Calculated properties

| Formula | Space group | System | Method | Remark | Result |
|---|---|---|---|---|---|
| In-Zn-O in the amorphous phase (In:Zn at. ratio 2:1) | - | O atom (bonded to 3 In and 1 Zn; 3.82 Å from the defect) at an O vacancy holding two H (charge 0; as two H on metals; the missing O was bonded to 2 In and 2 Zn; nearest metals In at 2.1 Å, Zn at 2.2 Å, Zn at 2.3 Å, In at 2.3 Å and Zn at 3.3 Å) | HSE06 on r2SCAN geometries | such values missed their lab check; a learned potential made the glass | ¹⁷O quadrupolar coupling constant C_Q 3.33 MHz |
| otherwise H-covered Si(110) | - | band of the bend of SiH bonded to Ge and two Si (mixed with the bend of SiH bonded to three Si; 2 modes per cell) at the reacting site after the step SiH2Cl2(g) → SiHCl2* + H* (at two bonded surface atoms (bare Ge and bare Ge)), 1.3 nm² cell | DFT (PBEsol) | not checked against measurements; the product may have lower forms; rough, from few k-points | per-cell infrared absorption intensity summed over x and y in the surface plane 540 km/mol |
| CN(ads) → C(ads) + N(ads) over Si-terminated CoSi2 (111) | - | - | harmonic transition-state theory on rev-vdW-DF2 | this method missed its lab check on barriers; the surface itself rearranges; a much lower path may exist | log10 kb (s⁻¹ per site, unit coverages) at 300 °C 6.9 |
| CCHCHCHCCHC adsorbed on Ru(10-11) | - | - | optB88-vdW//rev-vdW-DF2 | the same calculation in rev-vdW-DF2 missed its lab check | reaction energy of formation from gaseous CH4 and gaseous H2 5.62 eV |
| molybdenum | #229 | vacancy-mediated Rh diffusion, Mo-site substitutional–vacancy pair, vacancy also on the Mo site | PBEsol on r2SCAN geometries | not checked against measurements | migration energy for three-dimensional diffusion 1.17 eV; highest transition-state energy among the impurity hops, referenced to the ground-state impurity–vacancy complex 0.83 eV; solute–vacancy binding enthalpy at 0 K (positive when the pair is bound) 0.48 eV |
| gas-phase reaction Lu(NH2)3 → Lu(NH2)2 + NH2 | - | - | a collision-limit estimate on PBE0-D3(BJ) | not checked against measurements | upper bound on log10(k∞/s⁻¹) at 200 °C -23.9; upper bound on log10(k∞/s⁻¹) at 300 °C -16.5; upper bound on log10(k∞/s⁻¹) at 400 °C -11.3 |
| bare monoclinic HfO2(-111) | - | Cl atom (in Cl3Hf; bonded to Hf, and to Hf of the surface; one of 2 alike) of the adsorbed product of the step HfCl4 → HfCl3* + Cl*, coverage 0.76 per nm² | PBEsol ΔSCF on r2SCAN+rVV10 geometries | not checked against measurements; the product may have lower forms | Cl 2p3/2 binding energy minus that of Cl bonded to Hf in gaseous HfCl4 -2.17 eV |
| B(NMe2)3 adsorbed on α-cristobalite SiO2(101) with 4.9 single silanols per nm² | - | coverage 0.61 per nm², intact | r2SCAN+rVV10 | - | net QTAIM charge of the adsorbate 0.10 e; change in vacuum level on adsorption -0.74 eV |